First-principles data

A neutral vanadium monovacancy in VFe₂Pt₉ (No. 123) (pure-element reservoirs, 48-atom supercell) was studied in r2SCAN+rVV10 (remark: doubtful: it includes the strain energy of another functional's geometry), where its defect formation energy equals 2.60 eV.
Se on the S site in 1T-NbS₂ (No. 164) (doped with 5.56% selenium) was studied in r2SCAN+D3(BJ), where its unit cell dimension a equals 3.378 Å, its unit cell dimension c equals 5.899 Å, its ⟨d_NN⟩ (dopant site, 3-fold coordination) equals 2.640 Å and its relative change in volume per atom equals 0.975 %.
As on the Ti site in tetragonal SrTiO₃ (No. 140) (substitution level 1/8) was studied in SOGGA (remark: doubtful), where its cell spin magnetic moment equals 0.259 μ_B and its maximum local spin moment equals 0.056 μ_B.
RbSbS2 (P-1) was studied in MACE-MPA-0 (machine-learned potential) (remark: without LO-TO splitting), where its maximum zone-center phonon frequency (no LO-TO splitting) equals 327 1/cm.
Hf₂N(001) (No. 58) (thickness t = 8.0 Å) was studied in optB88-vdW (remark: doubtful: it includes the strain energy of another functional's geometry), where its surface energy per unit area equals 2.55 J m⁻².
A neutral C interstitial defect in LaPd₂GaGe (No. 129) (30 atoms/cell) was studied in optB88-vdW, where its electronic DOS in a window of about ±0.4 eV centered on the Fermi energy equals 0.585 states/eV per atom.
A neutral Pt monovacancy (next to 2 S and 4 Se) in a sheet of ordered PtS₀.₅Se₁.₅ (pure-element reservoirs, 24-atom supercell) was studied in MS2 (remark: doubtful: it includes the strain energy of another functional's geometry), where its defect formation energy equals 3.53 eV.
Within PBEsol, Zr₂CoNiPd₂Ge₃ (No. 38) is found to have an electronic DOS in a window of about ±0.4 eV centered on the Fermi energy of 0.607 states/eV per atom.
Within r2SCAN, a neutral La monovacancy in LaYOs₄ (No. 216) (pure-element reservoirs, 48-atom supercell) is found to have a defect formation energy of 3.32 eV.
hP12-WB₂ was studied in vdW-DF-cx, where its electronic DOS in a window of about ±0.4 eV centered on the Fermi energy equals 0.265 states/eV per atom.
Within r2SCAN, Ca₃Mg₃In₂Ga(101̄0) (No. 189) (thickness t = 6.9 Å) is found to have a work function Φ of 3.02 eV.
A neutral N interstitial defect in Sc₆ZnAl₅ (No. 65) (pure-element reservoirs, 36-atom supercell) was studied in PBEsol, where its defect formation energy equals -2.89 eV.